Q: What does DFT-PBE give for tetragonal SrC₂ (space group I4/mmm, No. 139) (uniaxial strain ε = -3% along [110])?
A: The lowest ω_opt(Γ) (< 0 if imaginary) is 170.2 cm-1.

Q: What does revPBE give for TaTiN₂ (space group P4/mmm, No. 123) (biaxially strained by +2.4% in the (001) plane)?
A: The lowest ω_opt(Γ) (< 0 if imaginary) is 125.2 cm-1.